Computed values

1. amorphous SiO₂ film surface with an areal OH density of 4.1/nm², reaction RuCpEt(CO)2 → Ru(C5H5)Et(CO)* + CO (RuCpEt(CO)2 = dicarbonyl(cyclopentadienyl)(ethyl)ruthenium) at a full inhibitor layer of acetic acid (bound by AcOH + OH* → C2H3O2* + H2O; 3.4 per nm²), 1.45 nm² cell, gas at 10 Pa: transition-state theory on ωB97M-V//r2SCAN+rVV10 (remark: not checked against measurements; one patch of a glass that a learned potential made; the separated products may be too high; the slab has a lower form; with estimated vibrations) Arrhenius activation energy for desorption of the gaseous product at 250 °C 0.25 eV, log10 of the desorption rate constant of the gaseous product in s⁻¹ at 250 °C 11.9
2. amorphous HfO2 with 6.7 OH per nm², reaction Hf(NMe2)4 → HfC8H24N4(H)* (in which the surface's O-H bond parts, with what it took from the surface in brackets; Hf(NMe2)4 = tetrakis(dimethylamido)hafnium) at a full inhibitor layer of phenylphosphonic acid (bound by PhPO3H2 + OH* → PC6H5O3* + H* + H2O; 3.3 per nm²), less one molecule per cell,, 1.19 nm² cell, gas at 10 Pa: transition-state theory on optB88-vdW//r2SCAN+rVV10 (remark: not checked against measurements; from a constrained structure, not a true saddle; one patch of a glass that a learned potential made; the top may be a constrained point on the way into the layer; with estimated vibrations) log10 of the rate constant from the adsorbed state in s⁻¹ at 250 °C 1.9
3. Si₀.₅Ge₀.₅(100)-2×1 surface with one hydrogen atom bonded to each end of every dimer, reaction Ge-H* + Si3H8 → Ge-SiH3* + SiH3(SiH3), 1.22 nm² cell: r2SCAN+rVV10 (remark: this method missed its lab check on barriers; one random arrangement of the alloy) activation barrier from the adsorbed state 2.12 eV, ETS relative to the separated reactants 1.67 eV
4. bare W(110) surface, reaction HfCp(NMe2)3 → Hf(C5H5)(NMe2)2* + NMe2* (HfCp(NMe2)3 = (cyclopentadienyl)tris(dimethylamido)hafnium) at a full inhibitor layer of 1-octanethiol (bound by OctSH → C8H17S* + ½ H2; 6.1 per nm²), less one molecule per cell,, 1.48 nm² cell, gas at 10 Pa: transition-state theory on r2SCAN+rVV10 (remark: not checked against measurements; from a constrained structure, not a true saddle; the inhibitors move aside, over an unknown barrier; with estimated vibrations) log10 of the pre-exponential factor for the reaction from the adsorbed state in s⁻¹ at 250 °C 8.2, log10 of the rate constant from the adsorbed state in s⁻¹ at 250 °C -74.8
5. Cu2O(100) with 5.6 bridging OH per nm² (a model of copper's native oxide), carrying the product of Ru(C6H6)(chd) → C12H13Ru* + H* (by C-H scission, and then H2O leaves to the gas, taking the surface's OH with it), reaction Ru(chd)(C6H5)* + H2 → RuH(C6H5)(chd·H)*, 1.43 nm² cell, gas at 10 Pa: transition-state theory on optB88-vdW//r2SCAN+rVV10 (remark: not checked against measurements; a barrierless path may exist; a lower path may exist; the precursor's own reaction is doubtful; with estimated vibrations) log10 of the rate constant from the adsorbed state in s⁻¹ at 250 °C -3.0
6. bare Cu(111) surface, reaction C4H7O2* + H2 → nPrCOOH + H* at a full inhibitor layer of butanoic acid (bound by nPrCOOH → C4H7O2* + ½ H2; 6.1 per nm²), 1.48 nm² cell, gas at 10 Pa: transition-state theory on optB88-vdW//r2SCAN+rVV10 (remark: r2SCAN+rVV10 missed its lab check on layers' densities and losses) Arrhenius activation energy for reaction from the adsorbed state (250 °C) 0.57 eV, log10 of the rate constant from the adsorbed state in s⁻¹ at 250 °C 7.4, log10(k_−1/s⁻¹) for the reverse step at 250 °C 7.3, log10 of the fraction of impinging molecules that react at 250 °C -8.9
7. bare C54 TiSi₂(001) surface, reaction Hf(NMe2)4 → Hf(NMe2)3* + NMe2* (Hf(NMe2)4 = tetrakis(dimethylamido)hafnium) at a full inhibitor layer of ethanol (bound by EtOH → C2H5O* + H*; 5.1 per nm²), 1.57 nm² cell: rev-vdW-DF2//r2SCAN+rVV10 (remark: not checked against measurements; from a constrained structure, not a true saddle; the inhibitors move aside, over an unknown barrier; the slab has a lower form) ETS relative to the separated reactants 2.20 eV, activation barrier from the adsorbed state 2.70 eV, TS energy on the inhibited surface relative to that on the uninhibited surface, each at its best site 4.81 eV
8. bare TiN(100) slab, reaction C2H5S* → C2H4 + SH* at a full inhibitor layer of diethyl disulfide (bound by Et2S2 → 2 C2H5S*; 2.8 per nm²), 1.78 nm² cell: transition-state theory on rev-vdW-DF2//r2SCAN+rVV10 (remark: r2SCAN+rVV10 missed its lab check on layers' densities and losses; with estimated vibrations) Arrhenius activation energy for desorption of the gaseous product at 250 °C 0.36 eV, log10 of the desorption rate constant of the gaseous product in s⁻¹ at 250 °C 11.2